{"compound": "H2P2ZrO6", "system": "F substituting for O in a sheet, 1 in 18", "method": "PBEsol", "net spin moment of the cell [μB]": 0.998, "largest spin moment on one atom [μB]": 0.190}
{"compound": "HfTiSi4", "space_group": "F222", "system": "neutral Si vacancy (14-fold site), 36-atom cell, from the pure elements", "method": "PBEsol", "formation energy [eV]": 2.60}
{"compound": "ordered Mg0.25Cd0.75Se", "space_group": "P-43m", "method": "HSE06", "theoretical band gap [eV]": 2.02}
{"compound": "Rh2Co", "space_group": "P-3m1", "system": "(10-10) surface, thickness t = 4.6 Å", "method": "PBEsol", "work function [eV]": 4.98}
{"compound": "InBiS2", "system": "(100) film, about 12 Å thick (on the ordered crystal's own axes)", "method": "PBEsol", "density of states within about 0.2 eV of the Fermi level [states/eV per atom]": 0.121}
{"compound": "MgHfAs2", "space_group": "R-3m", "system": "(11-20) surface, thickness t = 11.4 Å", "method": "r2SCAN+D3(BJ)", "ionization energy [eV]": 4.41}
{"compound": "In7P3As4", "space_group": "R3m", "system": "neutral vacancy on the indium sublattice (V_In) (site 4 of 7), 42 atoms per supercell", "method": "MS-PBEl", "largest spin moment on one atom [μB]": 0.272}
{"compound": "Pb2CdS3", "space_group": "Imm2", "system": "(100) surface, thickness t = 8.4 Å", "method": "PET-MAD-S 1.6 (machine-learned potential)", "surface energy [J/m2]": 0.26}